In2B3Sb5 [#160] was studied in mTASK (remark: doubtful), where its average DOS within approximately ±0.2 eV of the Fermi level equals 0.356 states/eV per atom.
Within HSE06+D3(BJ), In2N [R-3m] (on the lattice of Sc2N) is found to have an average DOS within approximately ±0.2 eV of the Fermi level of 0.211 states/eV per atom.
Within PBEsol, VFeCoGa [#216] (+1.6% biaxial strain in the (001) plane) is found to have an average DOS within approximately ±0.2 eV of the Fermi level of 0.783 states/eV per atom, a mean Fermi speed of 1.536 10⁵ m/s, a spin polarisation in the vicinity of the Fermi level of 76.61 %, a highest spin magnetic moment among all atomic sites of 0.547 Bohr magnetons, an E(ε) − E(0) of 2.672 meV per atom and an average in-plane normal stress (+ tensile, − compressive) of 2.809 GPa.
α-Ti (-1.2% biaxial strain in the (10-10) plane) was studied in PBEsol, where its average DOS within approximately ±0.2 eV of the Fermi level equals 1.139 states/eV per atom, its mean Fermi speed equals 2.684 10⁵ m/s, its E(ε) − E(0) equals 3.245 meV per atom and its average in-plane normal stress (+ tensile, − compressive) equals -2.313 GPa.
Within PBEsol, CoCuSn8 [C222] (on the lattice of CuPtSn8) is found to have an average DOS within approximately ±0.2 eV of the Fermi level of 0.400 states/eV per atom.
In2GaBi3 [#119] (on the lattice of In2GaSb3) was studied in r2SCAN, where its average DOS within approximately ±0.2 eV of the Fermi level equals 0.042 states/eV per atom.
Within PBEsol, Hf2InN [#194] is found to have an average DOS within approximately ±0.2 eV of the Fermi level of 0.354 states/eV per atom.
Within HSE06, Nb2TaMo [#12] is found to have an average DOS within approximately ±0.2 eV of the Fermi level of 0.916 states/eV per atom and a mean Fermi speed of 6.227 10⁵ m/s.
1T-NbSe2 (at 8 GPa) was studied in rVV10, where its average DOS within approximately ±0.2 eV of the Fermi level equals 0.543 states/eV per atom and its mean Fermi speed equals 5.206 10⁵ m/s.
SrRhSn [#129] was studied in LDA (remark: doubtful: the result may owe much to the strain of another method's geometry), where its average DOS within approximately ±0.2 eV of the Fermi level equals 0.853 states/eV per atom.
Ge3S2Se4 [#164] was studied in vdW-DF2, where its average DOS within approximately ±0.2 eV of the Fermi level equals 0.429 states/eV per atom.
Sc2TiGaC [#123] was studied in PBEsol, where its average DOS within approximately ±0.2 eV of the Fermi level equals 0.467 states/eV per atom, its Hill-averaged shear modulus GH equals 98.88 GPa, its Young's modulus (Voigt–Reuss–Hill average) equals 234.2 GPa, its elastic constant C11 equals 278.2 GPa, its elastic constant C12 equals 30.62 GPa and its elastic constant C13 equals 47.42 GPa.